Calculated properties

compound; space group; system; functional; remark; substitution energy [eV]
Hg3ZnSe2Te2; Pm; S substituting for Te (next to 4 Hg), 1 in 8; HSE06 hybrid DFT; doubtful: it includes the strain energy of another functional's geometry; -0.14
Mg5Ag5Zn2; C2/m; Ga substituting for Zn, 1 in 6; SevenNet-0 (machine-learned potential); -; -0.23